When trigonal CsRhSe2 (space group P-3m1, #164) is calculated with PBEsol, the hole mass (harmonic mean over directions) is 1.165 m_e, the shear modulus (Hill average) is 30.73 GPa, the Young's modulus (Hill average) is 78.49 GPa, the elastic constant C11 is 107.7 GPa and the elastic constant C12 is 39.20 GPa. When tetragonal AuBa4C2LiO10 (space group I-42m, #121) is calculated with r²SCAN+D3(BJ), the hole mass (harmonic mean over directions) is 4.569 m_e.